Computed values

TlCuHfSe₃ (Cmcm), electrons as charge carriers by r2SCAN + SOC (remark: The undoped crystal's own electrons and holes change the coefficient by 10 μV/K or more up to 10¹⁸ per cm³ at 600 K and up to 10¹⁹ at 900 K, and the second set's often at heavier doping and lower temperature too. Those values hang on the gap, and on giving electrons and holes the same relaxation time. r2SCAN usually makes a gap too narrow. HSE06 gives these bands a gap of 1.19 eV) → S at carrier concentration 1e+18 cm⁻³ and T = 600 K -642 μV/K, S at carrier concentration 1e+19 cm⁻³ and T = 600 K -491 μV/K, S at carrier concentration 1e+20 cm⁻³ and T = 600 K -297 μV/K, S at carrier concentration 1e+21 cm⁻³ and T = 600 K -110 μV/K
Hf₃AlN (Cmcm) by PBEsol + SOC → resistivity at 300 K with current parallel to a 14 μΩ·cm, b-axis resistivity at 300 K 110 μΩ·cm, ρc(300 K) 42 μΩ·cm
C16H20FeN14S2 (P-1), electrons by HSE06 + SOC (remark: The electrons are so heavy that they may hop rather than move in bands, which the calculation assumes) → max. power factor/τ (T = 300 K) 2.3 ×10¹⁰ W/(m K² s), max. power factor/τ (T = 600 K) 1.9 ×10¹⁰ W/(m K² s), max. power factor/τ (T = 900 K) 2.0 ×10¹⁰ W/(m K² s)
YBiSe₃ (P2₁/m), electrons as charge carriers by r2SCAN + SOC (remark: The undoped crystal's own electrons and holes change the coefficient by 10 μV/K or more up to 10¹⁸ per cm³ at 900 K, and the second set's often at heavier doping and lower temperature too. Those values hang on the gap, and on giving electrons and holes the same relaxation time. r2SCAN usually makes a gap too narrow. HSE06 gives these bands a gap of 1.04 eV) → S at carrier concentration 1e+18 cm⁻³ and T = 600 K -533 μV/K, S at carrier concentration 1e+19 cm⁻³ and T = 600 K -337 μV/K, S at carrier concentration 1e+20 cm⁻³ and T = 600 K -161 μV/K, S at carrier concentration 1e+21 cm⁻³ and T = 600 K -41 μV/K
Fr₂TcCl₆ (Fm-3m), T/K = 300 by r2SCAN+rVV10 → median MFP of heat-carrying phonons 24 nm, median heat-carrier speed 1.3 km s⁻¹, median heat-carrier lifetime 19 ps
BaAgAuGeSe₄ (C2) by HSE06 + SOC → intrinsic electrical conductivity in the most conductive direction divided by the relaxation time at 600 K 0.0012 ×10¹⁸ per Ω m s, intrinsic electrical conductivity in the most conductive direction divided by the relaxation time at 900 K 0.032 ×10¹⁸ per Ω m s, second-largest principal value of intrinsic σ/τ at 600 K 0.0010 ×10¹⁸ per Ω m s, second-largest principal value of intrinsic σ/τ at 900 K 0.025 ×10¹⁸ per Ω m s, lowest principal conductivity over scattering time at 600 K without doping 0.00086 ×10¹⁸ per Ω m s, lowest principal conductivity over scattering time at 900 K without doping 0.022 ×10¹⁸ per Ω m s
ordered Sn₀.₈Ge₀.₂Se (I4) by r2SCAN + SOC (remark: The undoped crystal's own electrons and holes change the coefficient by 10 μV/K or more up to 10¹⁹ per cm³ at 600 K and up to 10²⁰ at 900 K, and the second set's often at heavier doping and lower temperature too. Those values hang on the gap, and on giving electrons and holes the same relaxation time. r2SCAN usually makes a gap too narrow. HSE06 gives these bands a gap of 0.34 eV) → relaxation-time-normalized electrical conductivity of the undoped crystal parallel to the a axis at 300 K 0.033 ×10¹⁸ per Ω m s, relaxation-time-normalized electrical conductivity of the undoped crystal parallel to the a axis at 600 K 1.2 ×10¹⁸ per Ω m s, relaxation-time-normalized electrical conductivity of the undoped crystal parallel to the a axis at 900 K 4.9 ×10¹⁸ per Ω m s, conductivity-to-relaxation-time ratio (undoped, c direction, 300 K) 0.021 ×10¹⁸ per Ω m s, conductivity-to-relaxation-time ratio (undoped, c direction, 600 K) 0.73 ×10¹⁸ per Ω m s, conductivity-to-relaxation-time ratio (undoped, c direction, 900 K) 3.1 ×10¹⁸ per Ω m s
Ag3SiP7 (P21/m), holes by HSE06 + SOC → S at carrier concentration 1e+18 cm⁻³ and T = 600 K 589 μV/K, S at carrier concentration 1e+19 cm⁻³ and T = 600 K 392 μV/K, S at carrier concentration 1e+20 cm⁻³ and T = 600 K 203 μV/K, S at carrier concentration 1e+21 cm⁻³ and T = 600 K 72 μV/K
CrTi₆O₁₂ (P-1) by r2SCAN+U → vibrational Helmholtz free energy at 50 K 73 meV per atom, vibrational Helmholtz free energy at 100 K 72 meV per atom, vibrational Helmholtz free energy at 200 K 66 meV per atom, vibrational Helmholtz free energy at 298 K 54 meV per atom, vibrational Helmholtz free energy at 600 K -20 meV per atom, vibrational Helmholtz free energy at 1000 K -173 meV per atom
BaAu₂S₂ (I4₁/amd), T/K = 300 by r2SCAN+rVV10 → lattice thermal conductivity (kL) 1.5 W m-1 K-1, kL (no isotope scattering) 1.5 W m-1 K-1, κph with boundary scattering for 100 nm grains 1.3 W m-1 K-1, lattice thermal diffusivity (D_lat) 1.0 mm²/s, constant-volume heat capacity 1.47 MJ/(m³ K), heat-capacity-weighted anharmonic phonon linewidth as a percentage of frequency 2.2
Pd20Te7 (R-3) by GGA-PBEsol → plasma frequency 2.4 eV, square root of the mean-square Fermi velocity 0.28 ×10⁶ m/s, spin-summed Fermi-level DOS 0.48 per eV per atom, λep 0.52, electron–phonon transport coupling constant λtr 0.51, energy below which phonons contribute 50% of the transport coupling constant λtr 7.9 meV
MoTeO6 (R-3), at 300 K by r²SCAN → κL along a in a single 100 nm grain 12 W m-1 K-1, lattice thermal conductivity along the b axis within a single 100 nm grain 12 W m-1 K-1, lattice thermal conductivity κL of an individual 100 nm crystallite along the c axis 16 W m-1 K-1